{"compound": "Sc-Mn-Ni-Sn compound Sc2MnNi2Sn", "space_group": "P-3m1", "method": "PBEsol+SOC", "mean density of states in a window of roughly ±0.2 eV centred on EF [states/eV per atom]": 0.959, "largest on-site spin moment [μB]": 3.441, "magnitude of the largest atomic orbital magnetic moment [μB]": 0.016}
{"compound": "Ta-W-Mo compound Ta2W2Mo", "space_group": "I4mm", "method": "optB88-vdW", "mean density of states in a window of roughly ±0.2 eV centred on EF [states/eV per atom]": 0.510}